- C6H6* on the Mo/N-terminated β-Mo2N(001) surface: detailed balance with unit sticking on RPBE//rev-vdW-DF2 (remark: the same calculation in rev-vdW-DF2 missed its lab check on binding energies) log10 k_des (s⁻¹) at 200 °C 7.5, log10 k_des (s⁻¹) at 300 °C 9.2, log10 k_des (s⁻¹) at 400 °C 10.3
- clean (010)-oriented NiSi surface (Pnma convention, b shorter than a and c), C atom (bonded to H and 2 C, and to Ni of the surface; one of 2 alike) of intact adsorbed MgCp2, adsorption density 0.89 nm⁻²: PBEsol ΔSCF on r²SCAN+rVV10 geometries (remark: not checked against measurements; the thin slab distorts; the surface is metastable, as it has a lower form; partly dissociated, with a bond stretched by over 18%; at best metastable, as a reacted form is lower) core-level C 1s binding-energy shift (relative to C bonded to H, 2 C and Mg in gaseous MgCp2, after adding the adsorbate-free surface's work function) -1.05 eV
- initially bare Cu(111), after adsorbing 13.7 Br per nm², reaction Br(g) → Br(surface), 0.66 nm² cell: RPBE//r²SCAN+rVV10 (remark: r2SCAN+rVV10 missed its lab check; a rebuilt layer, which a real surface needn't reach) average reaction energy from zero to this coverage -1.92 eV
- aqueous [Ni(C3H5NO2S)(H2O)3], octahedral, triplet, ligand bound by 1 amine N, 1 carboxyl O and 1 thiol S; ligand, in any protonation state: L-cysteinate: ωB97M-V/SMD//B3LYP-D4 with no outer waters E(HOMO) -7.719 eV, LUMO energy level (E_LUMO, potentially a diffuse state) 0.611 eV, gas-to-solution transfer energy (continuum solvent model) -193.8 kJ/mol, molecular dipole moment 16.55 D
- zincblende Si0.5Ge0.5 (F-43m), interstitial C atom, chemically ordered alloy, total spin moment of 1 μ_B in the +1 charge state and 0 μ_B in the 0 charge state: HISS configuration-coordinate difference ΔQ between the q = +1 and q = 0 equilibrium geometries 1.17 amu^½ Å, peak atomic displacement for the +1/0 charge-state pair 0.06 Å
- gas-phase dissociation Rh(allyl)3 → Rh(allyl)2 + allyl: PBE0-D3(BJ)//ωB97X-D3(BJ) (remark: not checked against measurements) bond dissociation energy at 0 K 1.96 eV
- monoclinic ZrO2, interstitial N atom, charge +2, spin 1/2, about C1 symmetry, nucleus: Zr with 7 O at 2.03 to 2.28 Å, 2.96 Å from the atom with the most spin: r²SCAN on HSE06 geometries (remark: the isotropic part lacks core polarization; in a test radical the isotropic part was over 25% off the all-electron value) b(⁹¹Zr) (axial hf coupling, A∥ = a + 2b) -1.94 MHz
- WO3 (P21/c), In incorporated on the W sublattice, chemical potentials referenced to the elemental phases: r²SCAN with HSE06 band edges (remark: not checked against measurements) defect formation enthalpy with the Fermi energy at midgap 7.29 eV, stable charge state q at midgap EF -3 e
- amorphous phase of InGaZnO4 (270 K/ps quench), Ga atom (bonded to 4 O; 3.58 Å from the defect) at an O vacancy holding one H (charge -1; as H on metal; the missing O was bonded to 2 In and 1 Ga; nearest metals Ga at 1.6 Å, In at 2.1 Å, In at 2.7 Å, Ga at 3.5 Å and Ga at 3.6 Å): LAK on r²SCAN geometries (remark: such values missed their lab check; a learned potential made the glass; it may ionize in a larger cell; metals trap two of the electrons, and in HSE06 such forms are almost never as stable as charge +1) C_Q(⁷¹Ga) -9.0 MHz
- gas-phase ion-pair formation e⁻ + GaMe3(OMe2) → GaMe3⁻ + Me2O⁺ + e⁻: r²SCAN-D4//ωB97X-D3(BJ) (remark: not checked against measurements) thermochemical threshold at 0 K 10.04 eV
- amorphous indium gallium zinc oxide with an atomic ratio of In:Ga:Zn = 5:1:3, O atom (neighbours Ga at 1.88 Å (which has 3 O), Ga at 1.91 Å (4 O), Zn at 2.10 Å (5 O), In at 2.33 Å (5 O); 2.9 Å from the defect) at an O vacancy (charge +1; the missing O was bonded to 1 Ga and 2 Zn; nearest metals Ga at 1.8 Å, Zn at 2.0 Å, Zn at 2.2 Å, In at 2.9 Å and Ga at 3.4 Å): DFT-r2SCAN (remark: not checked against measurements; a learned potential made the glass; this form is never the stable one in HSE06) one-third of the trace of the ¹⁷O hyperfine tensor -33.1 MHz, ¹⁷O hyperfine tensor eigenvalue closest to zero -25.4 MHz, intermediate-magnitude principal component of the oxygen-17 hyperfine interaction -25.6 MHz, largest-magnitude ¹⁷O A-tensor principal component -48.2 MHz
- gaseous ZrCpF3, name: (cyclopentadienyl)trifluorozirconium: ωB97M-V without VV10//ωB97X-D3(BJ) dipole moment μ 3.37 D
- the reaction Co(tmeda)Cl* → Co(tmeda)* + Cl* on Si-terminated CoSi2(111), tmeda: tetramethylethylenediamine: r²SCAN+rVV10//rev-vdW-DF2 (remark: this method puts whole depositions too far uphill) energy change of the surface reaction, each species adsorbed on its own -0.41 eV
- PtGe (Pnma), slip by [010] on (101), between atomic planes 1.60 Å apart, axes b < a < c: LDA on r²SCAN geometries (remark: not checked against measurements) γ_usf with in-plane atomic positions held fixed and relaxation along the plane normal 797 mJ/m²
- B2 TiOs (Pm-3m): r²SCAN + Boltzmann transport with electron-phonon scattering (remark: this method missed its lab check on Hall coefficients for a constant mean free path) ordinary RH at 295 K (low-field limit, negative if electron-like) 13.3 ×10⁻¹⁰ m³/C, phonon-limited Hall mobility μH at 295 K 310 cm² V⁻¹ s⁻¹
- 8-formula-unit SrTiO3 perovskite supercell with 7 Ba substituted for Sr, one stress-free quasi-random supercell, space group: R3m, pseudocubic axes: a ≤ b ≤ c, single domain, temperature: 0 K, strain: fixed: DFT-PBEsol (remark: the same calculation in r2SCAN+rVV10 missed its lab check; the cell is polar, so this may be a frozen ferroelectric's response; omits the quantum motion that keeps real SrTiO3 non-polar) smallest principal value of the zero-frequency dielectric tensor 39.4, second-largest eigenvalue of the total (electronic + ionic) dielectric tensor 78.1, largest eigenvalue of the static dielectric tensor 78.1
- α-Al2O3 (R-3c), pair made of Hf incorporated on the Al sublattice and N incorporated on the O sublattice, charge state 0, C1 symmetry: RPBE at r²SCAN's lattice (remark: the structure may be metastable in r2SCAN) ⟨d(N–Al)⟩ over 2 Al neighbors of the defect N 1.847 Å
- diamond cubic Si, substitutional Mn dopant, charge q = 0, 2S = 3: HSE06 (partly with r²SCAN force constants) + T-matrix and Boltzmann transport (remark: the same calculation in r2SCAN missed its lab check; leaves out scattering by the defect's spin or reorientation; rough, as its electronic state depends on the k-points) threshold defect concentration (10% decrease in lattice thermal conductivity κ_lat, 300 K) 6.8e+17 per cm³, threshold defect concentration (50% decrease in lattice thermal conductivity κ_lat, 300 K) 2.1e+19 per cm³
- near-interface Ge_Ga with added H in a-SiO2/a-InGaZnO4 (model 2), 4.1 angstroms inside the InGaZnO4 (amorphous) from interface 1: DFT-HSE06 (remark: one site in one model; shallow levels aren't counted) q for E_VBM ≤ EF ≤ E_CBM in a-InGaZnO4 2 e
- Si2CN4 (Aea2), interstitial B: DFT-r2SCAN (remark: the spin is unsure; a lower state may be missing) number of unpaired electrons in the +3 charge state 0.0, number of unpaired electrons in the +1 charge state 0.0, number of unpaired electrons in the 0 charge state 1, number of unpaired electrons in the -1 charge state 0.0, number of unpaired electrons in the -2 charge state 1, number of unpaired electrons in the -3 charge state 0.0
- second transition state in the aqueous cleavage of the Ge-H bond of Ge(GeH3)3-H (a cluster model of germanium) by OH⁻, 3 further explicit waters, etchant at 1 mol/L, direct path with no adduct; at this point: H transfer: ωB97M-V/SMD//B3LYP-D4 IAO charge on the central Ge atom 0.46 e, IAO charge q(H) of the leaving atom -0.47 e
- amorphous Si3N4 with 4.3 NH2 and 4.3 NH per nm², etch step (*N)2(*NH)Si(NH2) + H2O(g) → (*N)(*NH)Si(NH2)(OH) + *NH (H2O breaking the Si-N back bond (to *N)), at the Si that starts bonded to N at 1.71, N at 1.71, N at 1.81 and N at 1.85 Å, whose 1.85 Å bond breaks, 1.16 nm² cell: RPBE//r²SCAN+rVV10 (remark: not checked against measurements; its edge-sharing tetrahedra may be unusually reactive; one patch of a glass that a learned potential made; one site of one small amorphous model; the surface is metastable, as it has a lower form) ΔE (separated reactants → product) -1.42 eV
- H loss from Mo(N(CH3)2)4* to give Mo(CH3NCH2)(N(CH3)2)3* and H* on Mo(110) in the presence of 14.3 Si adatoms per nm², 1.75 nm² surface supercell: optB88-vdW//rev-vdW-DF2 (remark: the same calculation in rev-vdW-DF2 missed its lab check on clean surfaces' barriers) transition-state level on the energy profile, with the gas-phase reactant as zero -0.83 eV
- hydroxylated (101) surface of α-cristobalite SiO2, 4.9 OH nm⁻², all single silanols, reaction O-TaCl4* + BH3 → O-TaHCl3* + BH2Cl (ligand swap with a co-reactant; following O-H* + TaCl5 → O-TaCl4* + HCl; the grafted Ta is bonded to one O and one OH of the surface), surface cell area 1.63 nm²: HSE06-D3(BJ)//r²SCAN+rVV10 (remark: not checked against measurements) adsorption energy of the reactant before it reacts (negative values mean binding) -0.93 eV, energy change on going from the separated reactants to the separated products 0.37 eV, energy of the separated products relative to the separated reactants, at the best site found 0.24 eV, energy change from separated reactants to products still adsorbed on the surface -0.34 eV, desorption energy of the gaseous product 0.71 eV
- zinc-blende InP (F-43m), vacancy of P, charge +2, spin 1/2, about C3v symmetry, nucleus: P with 4 In at 2.51 to 2.59 Å, 2.51 Å from the atom with the most spin, mean of 3 alike: r²SCAN on HSE06 geometries (remark: this charge is never the stable one; the isotropic part lacks core polarization) isotropic hfcc a(³¹P) 10.1 MHz, b(³¹P) (A∥ = a + 2b) 7.17 MHz
- wurtzite-type Ga0.75Sc0.25N with gadolinium substituted on 12.5% of the cation sites, zero stress, one Ga30Sc12Gd6N48 special quasirandom structure (SQS): DFT (LDA) (remark: the same calculation in r2SCAN+rVV10 missed its lab check) εxx^∞ (x ⊥ c) 6.43, ε∞,∥ 6.63
- F/GaN(10-10) with 18.3 F atoms nm⁻² adsorbed on the originally clean surface, surface unit cell of 0.99 nm²: r²SCAN+rVV10 (remark: a rebuilt layer, which a real surface needn't reach; from a provisional projection) avg. ICOHP (Ga–N back bonds, intact), before modification, surface Ga binding 1 added F -5.91 eV, back-bond strength as mean ICOHP after modification, intact Ga–N bonds of surface Ga bonded to 1 added F -6.13 eV
- gas-phase dissociative attachment (e + TaF(OH) → OH⁻ + TaF): ωB97M-V//ωB97X-D3(BJ) (remark: not checked against measurements; a ground state's spin is unsure) thermochemical threshold at 0 K 3.59 eV
- rutile TiO2 with 2 Al for Ti and 1 O vacancy in 8 formula units, lowest arrangement found, stress-free: HSE06 on r²SCAN+rVV10 geometries (remark: not checked against measurements; a lower form of the rutile cell exists) energy relative to 0.75 rutile TiO2 + 0.125 corundum Al2O3 205.4 meV per formula unit
- BaTiO3 (P4mm), tetragonal perovskite structure, in tension along [001], other stresses relaxed: DFT-r2SCAN (remark: in r2SCAN the structure is unstable, or nearly so, even before it's strained; the structure may change to another form before the highest stress) volume change at 12.5% tensile strain 7.2 %, volume change at 15% tensile strain 8.6 %, volume change at 17.5% tensile strain 9.9 %, volume change at 20% tensile strain 11.2 %, volume change at 22.5% tensile strain 12.5 %, volume change at 25% tensile strain 13.8 %
- added Ir atom in a-Ni50Zr50, inserted into the largest voids, then relaxed, average over sites: DFT-r2SCAN (remark: not checked against measurements; a learned potential made the glass) insertion energy relative to bulk Ir -1.26 eV, solution energy at the saddle point of the lowest-barrier hop, relative to bulk Ir -0.33 eV
- ZrO2:Al,Si (P21/c monoclinic), Al on 12.5% and Si on 6.25% of cation sites, compensating vacancies on 3.12% of O sites, zero stress, one Zr26Al4Si2O62 special quasirandom structure (SQS): r²SCAN+rVV10 (remark: not checked against measurements) Hill-averaged bulk modulus 179 GPa, G_VRH 74 GPa